hexagonal LuSc3N4 [P-6m2] | MS-B86bl | average volume per atom: 14.3 Å³/atom
GaAlN2 [P4/mmm], +1.5% uniaxial strain along [100] | N12 | average volume per atom: 8.7 Å³/atom